DFT results

PBEsol run on Na6AsPS8 (No. 81) (remark: doubtful: the cell and its end members may not have kept one structure) finished: Na3PS4–Na3AsS4 mixing energy (P-421c endmembers as reference) = 0.618 meV/atom